According to GGA-PBEsol, Nb_{Ta} (site 2 of 2) in V2Ta2SrO11 (Cm) (on 1 of 4 sublattice sites) has an energy of substitution of 0.7 eV.

At the r²SCAN level, the InCdLiSe3(010) surface (Cm) (8.4 Å thick film) shows an electron affinity (EA) of 4.0 eV.

According to HSEsol, Mn3Zr3Ge2Si (P-62m) has a net magnetic moment μ of 0.9 Bohr magnetons per atom.

At the GGA-PBEsol level, a (010) film of BeZnS2 (about 12 Å thick ({10-10} on the underlying hexagonal axes)) shows a calculated minimum direct band gap of 3.120 eV.

According to GGA-PBEsol, CdTlSbBr6 (P312) has a lowest optical phonon frequency at Γ (imaginary shown as negative) of 19.95 cm-1, an average electronic part of the relative permittivity of 4.750 and a static refractive index n(0) averaged over directions of 2.179.

At the PBEsol+D3(BJ) level, In4Zn4PO9 (Cm) (well-separated dopants) (remark: doubtful: it includes the strain energy of another functional's geometry) shows a pair association energy (negative favors association) of -0.705 eV.

According to HISS, Sn6Au5PtSb6 (R3) (short dopant–dopant distance) has a N(E) within ~0.4 eV of EF of 0.395 states/eV per atom.

At the HISS level, ZnCd4Se2Te3 (C2) shows a calculated widest gap in the density of states around EF of 1.731 eV and a calculated energy gap between occupied and unoccupied states of 1.731 eV.

According to r²SCAN, ZnNi2ScY (Imm2) has a formation energy from the elements of -0.5 eV per atom.

According to rMS-RPBEl, Al2Sr3As4 (C2/m) (remark: doubtful: it includes the strain energy of another functional's geometry) has a formation energy from the elements of -0.9 eV per atom.

According to HSE06, the InZn2Sb2(11-20) surface (P-3m1) (6.5 Å thick film) has a work function Φ of 4.7 eV.

At the GGA-PBEsol level, V_{O}^{×} (next to 2 Mg and 4 Zn) in Zn2Cd3Mg3O8 (Amm2) (32-atom supercell) shows an average displacement of first-nearest-neighbor atoms away from the defect site of -0.010 angstrom and a maximum displacement of a host atom from its unrelaxed position of 0.486 angstrom.

According to r²SCAN+D3(BJ)-ATM, Cu substituting for Zn (site 1 of 4) in Mg3HgZn4Te8 (P3m1) (1 in 12) (remark: doubtful: the moment doesn't fit the electron count, so bands are partly filled on this k-mesh) has a net magnetic moment of the simulation cell (spin only) of 0.549 μ_B and a maximum local spin moment of 0.097 μ_B.

According to r²SCAN, hcp copper has a N(E) within ~0.4 eV of EF of 0.331 states/eV per atom.

At the DD-RSH-CAM level, SrZnB2O5 (C2) shows a calculated widest gap in the density of states around EF of 7.768 eV and a calculated energy gap between occupied and unoccupied states of 7.768 eV.

At the vdW-DF2 level, Sn4Pb4Se2TeS5 (Immm) shows a calculated band gap Eg of 0.0 eV.

According to LDA, the (010) surface of Y2S3 (Pnma) (3.8 Å film) (remark: doubtful: it includes the strain energy of another functional's geometry) has a surface energy of 0.7 J/m².

At the r²SCAN level, Ba3NF3 (P21/m) shows an effective mass of electrons of 0.70 m₀.

According to HSEsol, Pt5RuTi2 (Pbam) has a N(E) within ~0.4 eV of EF of 0.407 states/eV per atom.

According to MS-B86bl, B substituting for Si (next to 3 Ge and 1 Sn) in Si2GeSn (R-3m) (1 in 16) has a N(E) within ~0.4 eV of EF of 0.104 states/eV per atom.

According to r²SCAN, Se_{O} (6-fold site) in Na6S2O9 (I4/mmm) (on 1 of 18 sublattice sites) has a median optical transition energy E_med of 11.15 eV.

At the r²SCAN level, O_{i}^{×} in SnPb4S4Se (C2/m) (30-atom supercell) (remark: doubtful: the cells may differ in a second way, such as a distortion that only some of them made, so their differences needn't come from the stated change) shows a maximum displacement of a host atom from its unrelaxed position of 0.532 angstrom.

According to BLYP, the Ru5NbTi4(110) surface (P4/mmm) (4.3 Å thick film) has a N(E) within ~0.2 eV of EF of 0.684 states/eV per atom.

According to GGA-PBEsol, Cd_{Ca} in titanite-type CaGe2O5 (C2/c) (x_Cd = 25%) has a calculated widest gap in the density of states around EF of 2.433 eV and a calculated energy gap between occupied and unoccupied states of 2.433 eV.

According to HSE06, a neutral Si vacancy (next to 2 Hf, 2 Si and 4 Ti) in HfTi2VSi8 (P1) (36-atom cell, from the pure elements) (remark: doubtful: it includes the strain energy of another functional's geometry) has a ΔEf of 0.7 eV.

According to HSE06, a neutral Se vacancy (site 3 of 5) in WMo3Se5Te3 (Pm) (24-atom cell) has a calculated widest gap in the density of states around EF of 0.558 eV and a calculated energy gap between occupied and unoccupied states of 0.558 eV.

According to PET-OMat-S (machine-learned potential), Ge_{Te} in CdI2-type hafnium ditelluride (on 1 of 18 sublattice sites) (remark: doubtful: it includes the strain energy of another functional's geometry) has an energy of substitution of 2.4 eV.

According to BEEF-vdW, the CdMgS2(010) surface (Pmc21) (14.1 Å thick film) has a VBM depth below vacuum of 6.6 eV.

According to LMBJ, CdZnSi2As4 (I-4) has a reciprocal of the direction-averaged inverse hole effective mass of 0.273 m₀.

At the optB86b-vdW level, Tl_{Hg} in HgCdTe2 (P3m1) (on 1 of 9 sublattice sites) (remark: doubtful: it includes the strain energy of another functional's geometry) shows an energy of substitution of 0.3 eV.

According to MS-PBEl, I_{Se} (site 2 of 3) in WTaSSe3 (P-3m1) (on 1 of 18 sublattice sites) has a N(E) within ~0.4 eV of EF of 0.318 states/eV per atom.

At the LDA level, a (10-10) film of Zr6CO2 (about 15 Å thick (on the ordered crystal's own axes)) shows a work function Φ of 3.3 eV.